Computed values

tetragonal CuScSe2 in I-42d by SG4 (remark: doubtful) -> orientationally averaged effective hole mass (harmonic average) 1.467 m0